DFT results

transition-state theory on HSE06-D3(BJ)//r2SCAN+rVV10 run on amorphous SiO2 with 4.1×10¹⁴ OH/cm², reaction O-H* + IiPr → O* and (IiPr·H)* (IiPr = 1,3-diisopropylimidazol-2-ylidene), cell footprint 1.45 nm², gas pressure set to 10 Pa (remark: r2SCAN+rVV10 missed its lab check on sticking probabilities; no saddle was found; one patch of a glass that a learned potential made; the product can fall back, so it assumes a further step that takes 1 s; the reference surface relaxed to a lower form; the slab has a lower form) finished: log10 of the net turnover frequency in s⁻¹ at 150 °C, neglecting competing reactions = 4.3, log10 of the net turnover frequency in s⁻¹ at 250 °C, neglecting competing reactions = 4.3, log10 of the net turnover frequency in s⁻¹ at 350 °C, neglecting competing reactions = 3.9, log10 of the net turnover frequency in s⁻¹ at 450 °C, neglecting competing reactions = 1.5
transition-state theory on optB88-vdW//r2SCAN+rVV10 run on amorphous Al2O3 with 7.2×10¹⁴ OH/cm², reaction Mo(CO)6 → Mo(CO)5* + CO at a full inhibitor layer of butylamine (bound by BuNH2 + OH* → C4H10N* + H2O; 3.6 per nm²), less one molecule per cell,, cell footprint 1.11 nm², gas pressure set to 10 Pa (remark: not checked against measurements; an unconfirmed saddle; one patch of a glass that a learned potential made; the separated products may be too high; the slab has a lower form; with estimated vibrations) finished: log10 of the net turnover frequency in s⁻¹ at 150 °C, neglecting competing reactions = -5.1, log10 of the net turnover frequency in s⁻¹ at 250 °C, neglecting competing reactions = -3.8, log10 of the net turnover frequency in s⁻¹ at 350 °C, neglecting competing reactions = -3.0
transition-state theory on r2SCAN+rVV10 run on bare Ru(0001), reaction Ru(EtCp)(NC4H4) → C11H12NRu* + H* (by C-H scission; Ru(EtCp)(NC4H4) = (ethylcyclopentadienyl)(pyrrolyl)ruthenium) at a full inhibitor layer of acetylacetone (enol) (bound by Hacac → C5H7O2* + ½ H2; 2.5 per nm²), 1.57 nm² cell, gas at 10 Pa (remark: not checked against measurements; a spectator ligand has slipped on or left its metal; an unconfirmed saddle; assumes that the H is carried off; other bonds change too; the inhibitors move aside, over an unknown barrier; the top may be a constrained point on the way into the layer; with estimated vibrations) finished: log10 of the net turnover frequency in s⁻¹ at 150 °C, neglecting competing reactions = -14.3, log10 of the net turnover frequency in s⁻¹ at 250 °C, neglecting competing reactions = -11.9, log10 of the net turnover frequency in s⁻¹ at 350 °C, neglecting competing reactions = -10.2
transition-state theory on optB88-vdW//r2SCAN+rVV10 run on amorphous Si2N2O with 1.7 NH2, 3.4 OH and 3.4 NH per nm², reaction N-H* + SiMe3(NMe2) → N-SiMe3* + HNMe2 (SiMe3(NMe2) = (dimethylamino)trimethylsilane), 1.18 nm² cell, gas at 10 Pa (remark: r2SCAN+rVV10 missed its lab check on sticking probabilities; its edge-sharing tetrahedra may be unusually reactive; one patch of a glass that a learned potential made; the slab has a lower form; with estimated vibrations) finished: log10 of the net turnover frequency in s⁻¹ at 150 °C, neglecting competing reactions = -6.9, log10 of the net turnover frequency in s⁻¹ at 250 °C, neglecting competing reactions = -6.1, log10 of the net turnover frequency in s⁻¹ at 350 °C, neglecting competing reactions = -5.5, log10 of the net turnover frequency in s⁻¹ at 450 °C, neglecting competing reactions = -5.1
transition-state theory on HSE06-D3(BJ)//r2SCAN+rVV10 run on native oxide of tungsten, modeled as amorphous WO3 with 4.1 OH per nm², reaction O-H* + HfCl4 → O-HfCl3* + HCl at a full inhibitor layer of (dimethylamino)trimethylsilane (bound by SiMe3(NMe2) + H* → SiC3H9* + C2H7N; 2.7 per nm²), less one molecule per cell,, cell footprint 1.46 nm², gas pressure set to 10 Pa (remark: not checked against measurements; from a constrained structure, not a true saddle; one patch of a glass that a learned potential made; with estimated vibrations) finished: log10 of the net turnover frequency in s⁻¹ at 150 °C, neglecting competing reactions = -9.6, log10 of the net turnover frequency in s⁻¹ at 250 °C, neglecting competing reactions = -7.1, log10 of the net turnover frequency in s⁻¹ at 350 °C, neglecting competing reactions = -6.1
transition-state theory on ωB97M-V//r2SCAN+rVV10 run on amorphous HfO2 with 6.7×10¹⁴ OH/cm², reaction O-H* + Hf(NEtMe)4 → O-Hf(NEtMe)3* + HNEtMe (Hf(NEtMe)4 = tetrakis(ethylmethylamido)hafnium) at a full inhibitor layer of aniline (bound by aniline + OH* → C6H6N* + H2O; 4.2 per nm²), less one molecule per cell,, cell footprint 1.19 nm², gas pressure set to 10 Pa (remark: not checked against measurements; a surface atom is drawn up, over an unknown barrier; an unconfirmed saddle; crowded by its periodic images; one patch of a glass that a learned potential made; with estimated vibrations) finished: log10 of the net turnover frequency in s⁻¹ at 150 °C, neglecting competing reactions = -8.8, log10 of the net turnover frequency in s⁻¹ at 250 °C, neglecting competing reactions = -8.1, log10 of the net turnover frequency in s⁻¹ at 350 °C, neglecting competing reactions = -7.5
transition-state theory on rev-vdW-DF2//r2SCAN+rVV10 run on amorphous TiO2 with 4.1×10¹⁴ OH/cm², reaction O-H* + Ru(tmm)(CO)3 → O-Ru(CO)3(tmm·H)* (Ru(tmm)(CO)3 = tricarbonyl(trimethylenemethane)ruthenium) at a full inhibitor layer of (dimethylamino)trimethylsilane (bound by SiMe3(NMe2) + H* → SiC3H9* + C2H7N; 3.4 per nm²), less one molecule per cell,, cell footprint 1.46 nm², gas pressure set to 10 Pa (remark: not checked against measurements; one patch of a glass that a learned potential made; the product can fall back, so it assumes a further step that takes 1 s; with estimated vibrations) finished: log10 of the net turnover frequency in s⁻¹ at 150 °C, neglecting competing reactions = -7.5, log10 of the net turnover frequency in s⁻¹ at 250 °C, neglecting competing reactions = -8.7, log10 of the net turnover frequency in s⁻¹ at 350 °C, neglecting competing reactions = -9.6
transition-state theory on rev-vdW-DF2//r2SCAN+rVV10 run on bare (111) face of rhodium, reaction BuSH → C4H9S* + H* (by C-H scission; BuSH = butanethiol), cell footprint 0.99 nm², gas pressure set to 10 Pa (remark: this method missed its lab check on sticking probabilities; a lower path may exist; assumes that the H is carried off; its electronic state is in doubt; r2SCAN+rVV10's magnetism here may be an artefact; with estimated vibrations) finished: log10 of the net turnover frequency in s⁻¹ at 150 °C, neglecting competing reactions = 4.4, log10 of the net turnover frequency in s⁻¹ at 250 °C, neglecting competing reactions = 4.4, log10 of the net turnover frequency in s⁻¹ at 350 °C, neglecting competing reactions = 4.3, log10 of the net turnover frequency in s⁻¹ at 450 °C, neglecting competing reactions = 4.3